* monoclinic HfO2, F replacing O paired with Nb replacing Hf, charge -1, spin 1/2, on the O site with 3 Hf at a mean 2.08 Å, about C1 symmetry, nucleus: O with 3 Hf at 2.12 to 2.20 Å and 1 Nb at 2.28 Å, 2.28 Å from the atom with the most spin: DD-PBE0 on HSE06 geometries (remark: this charge is never the stable one) isotropic ¹⁷O hyperfine coupling a 2.18 MHz, axial ¹⁷O hyperfine coupling b (A∥ = a + 2b) -3.51 MHz, quadrupole coupling eQVzz/h of ¹⁷O -1.01 MHz, net spin on the atom (in its Voronoi cell) 0.045 electrons
* α-Al2O3 (space group R-3c), Y replacing Al paired with the O vacancy, charge -1, spin 1/2, about C1 symmetry, nucleus: O with 3 Al at 1.80 to 1.92 Å and 1 Y at 2.27 Å, 2.27 Å from the atom with the most spin: PBEsol on HSE06 geometries isotropic ¹⁷O hyperfine coupling a -18.2 MHz, axial ¹⁷O hyperfine coupling b (A∥ = a + 2b) -4.70 MHz, quadrupole coupling eQVzz/h of ¹⁷O 2.73 MHz, net spin on the atom (in its Voronoi cell) 0.042 electrons
* B1 MgO, Re replacing Mg, charge +2, spin 3/2, about Oh symmetry, nucleus: O with 1 Re at 2.04 Å and 5 Mg at 2.15 to 2.22 Å, 2.04 Å from the atom with the most spin, mean of 6 alike: DFT-HSE06 isotropic ¹⁷O hyperfine coupling a -1.96 MHz, axial ¹⁷O hyperfine coupling b (A∥ = a + 2b) 3.29 MHz, quadrupole coupling eQVzz/h of ¹⁷O -3.12 MHz, field-gradient asymmetry η 0.00, net spin on the atom (in its Voronoi cell) 0.116 electrons, net s spin on the atom (in its PAW sphere) 0.001 electrons
* beta-Ga2O3 (space group C2/m), Si replacing Ga paired with Ti replacing Ga, charge +1, spin 1/2, on the Ga site with 4 O at a mean 1.84 Å and the Ga site with 6 O at a mean 2.00 Å, about Cs symmetry, nucleus: O with 2 Ga at 1.85 Å and 1 Ti at 1.96 Å, 1.96 Å from the atom with the most spin: DD-PBE0 on HSE06 geometries isotropic ¹⁷O hyperfine coupling a 4.06 MHz, axial ¹⁷O hyperfine coupling b (A∥ = a + 2b) 0.52 MHz, quadrupole coupling eQVzz/h of ¹⁷O 5.14 MHz, net spin on the atom (in its Voronoi cell) -0.004 electrons